a-InGaZnO₄ model prepared by cooling at 270 K/ps, In atom (bonded to 6 O; 3.54 Å from the defect) at interstitial H (charge -1; as H on metal; nearest metals Ga at 1.7 Å, Zn at 1.8 Å, Zn at 2.6 Å, In at 3.0 Å and Ga at 3.1 Å) by r2SCAN (remark: not checked against measurements; a learned potential made the glass; usually not the lowest form at this charge; without the cell's charged background, about 0.2 eV higher per unit of positive charge; with the core hole its sign may differ) → initial-state In 1s core-level binding energy shift relative to the In average in the defect-free film -0.28 eV, In 1s binding energy shift in the initial-state approximation, relative to the same atom without the defect -0.03 eV